Simulation summary

PBEsol predicts that chalcopyrite-type ZGP (-1.5% (001) biaxial strain) has a lowest ω_opt(Γ) (< 0 if imaginary) of 91.91 cm^-1, an average high-frequency dielectric constant of 12.25 and a polarization-averaged long-wavelength refractive index of 3.500. Measurements on unstrained ZnGeP2 (I-42d) find a refractive index of 3.14 (at 2300 nm). Measurements on unstrained ZnGeP2 (chalcopyrite, I-42d) find an electronic permittivity of 10.07.
rigid-ion Morse (force field) gives monoclinic Mg₃Zn₂O₅ (space group C2/m) (+1.5% biaxial strain parallel to (010), zero out-of-plane strain) a lowest ω_opt(Γ) (< 0 if imaginary) of 136.9 cm^-1.